| Compound | Symmetry | Theory | Calculated bandgap [eV] | experiment |
|---|---|---|---|---|
| AlCsI4 | I-4, #82 | G0W0 with spin-orbit coupling | 5.8 | - |
| PdCl2 | Im-3m, #229 | PBE | 1.5 | - |
| Sr2InTcO6 | P4/m | r2SCAN | 0.3 | - |
| CoCa4O5 | C2/m, #12 | r2SCAN+U | 3.3 | - |
| Sr2OTe | P4/nmm | DD-r2SCANH with spin-orbit coupling | 3.3 | - |
| ThAl2CaO6 | R32, #155 | HSE06 | 6.6 | - |
| YPO4 | F-43m | DD-r2SCANH with spin-orbit coupling | 9.3 | YPO4 (I41/amd): band gap = 8.1 eV |
| CmNiAl2 | Cmcm, #63 | r2SCAN | 0.0 | - |